DFT results

Q: What does transition-state theory on ωB97M-V//r2SCAN+rVV10 give for the reaction Ru(tmm)(CO)3 → Ru(tmm)(CO)2* + CO (Ru(tmm)(CO)3 = tricarbonyl(trimethylenemethane)ruthenium) at a full inhibitor layer of pivalic acid (bound by tBuCOOH + OH* → C5H9O2* + H2O; 2.8 per nm²), less one molecule per cell, on amorphous SiO2 with 4.1 OH per nm² (1.45 nm² cell, gas at 10 Pa) (remark: not checked against measurements; one patch of a glass that a learned potential made; the slab has a lower form; with estimated vibrations)?
A: The log10 of the rate constant of the reaction from the adsorbed state in s⁻¹ (250 °C) is -3.8.

Task: estimate the transition-state theory on ωB97M-V//r2SCAN+rVV10 result for the reaction OctSH → C8H17S* + H* (by S-H scission, opening one of the surface's Si-N bonds; OctSH = 1-octanethiol) on amorphous Si3N4 surface with 4.3 NH2 nm⁻² and 4.3 NH nm⁻² (2.33 nm² cell, gas at 10 Pa) (remark: r2SCAN+rVV10 missed its lab check on sticking probabilities; its edge-sharing tetrahedra may be unusually reactive; one patch of a glass that a learned potential made; the slab has a lower form; with estimated vibrations).
Answer: log10 of the rate constant of the reaction from the adsorbed state in s⁻¹ (250 °C) 0.7